First-principles data

a film of Ga(010) on lithiophosphate-structured Li3PO4(110) was studied in r2SCAN+rVV10, where its interlayer distance at the interface equals 2.62 angstrom.

a film of Ni(111) on scheelite-structured LiYF4(112) was studied in r2SCAN+rVV10, where its interlayer distance at the interface equals 1.99 angstrom.

Within r2SCAN+rVV10, Ce(001) on CaF2(111) (fluorite structure) is found to have an interlayer distance at the interface of 2.55 angstrom.

Within r2SCAN+rVV10, a film of Al(111) on fluorite-structured CaF2(110) is found to have an interlayer distance at the interface of 2.31 angstrom.

Pt(001) on SiO2(0001) (quartz structure) was studied in r2SCAN+rVV10, where its interlayer distance at the interface equals 3.00 angstrom.

a film of Ru(0001) on rock salt-structured MgO(001) was studied in r2SCAN+rVV10, where its interlayer distance at the interface equals 2.61 angstrom.

a film of Cr(110) on Ca-ended orthorhombic perovskite-structured CaTiO3(010) was studied in r2SCAN+rVV10, where its interlayer distance at the interface equals 1.22 angstrom.

Within r2SCAN+rVV10, a film of In(101) on TiO2-ended cubic perovskite-structured BaTiO3(001) is found to have an interlayer distance at the interface of 2.47 angstrom.